DFT results

Ti2MoAl3(100) surface in Cmmm, orthorhombic (6.1 Å thick) was studied in PET-OMat-S (machine-learned potential), where its E_surf equals 1.7 J m-2.

Al-site Pb (site 1 of 3) in Mg5Al9 in R-3m, rhombohedral (1/36 substitution) was studied in r2SCAN+SOC (remark: doubtful: it includes the strain energy of another functional's geometry), where its ΔE_sub equals 0.8 eV.

Within PET-OMat-S (machine-learned potential), a neutral Cu vacancy in ZrNbCu2Si4 in P4mm (32-atom cell, from the pure elements) is found to have a ΔE_f of 1.1 eV.

The (010) surface of Al3BNP3 in Cm (7.0 Å film) was studied in HSE06, where its nearest-neighbor distance averaged over all atoms equals 1.934 Å, its vertical distance between the film's topmost and bottommost nuclei equals 6.463 Å and its shortest interatomic distance equals 1.434 Å.

Within HSE06, Se-site Sb in a sheet of ordered GaSe0.5S0.5 (1/8 substitution) is found to have an a-axis length of 3.728 Å, a b lattice parameter of 6.449 Å, a vertical height h between the lowest and highest atoms of 4.868 Å, an average nearest-neighbor distance at the 3-coordinate dopant site of 2.579 Å and an areal strain based on area per atom of 2.216 %.

Within rVV10, neutral La on the In site (site 1 of 2) in CsLaIn2Br6 in R3, rhombohedral (40-atom supercell, elemental reference states) (remark: doubtful: it includes the strain energy of another functional's geometry) is found to have a ΔE_f of -0.6 eV.

A 2D form of TaSn3S2Se6 in P2/m, monoclinic (1 monolayer) was studied in r2SCAN+D3(BJ) (remark: doubtful), where its work function Φ equals 5.4 eV.

bismuth scandate (BiScO3) in R3c, rhombohedral was studied in HSE03, where its calculated E_g equals 4.0 eV.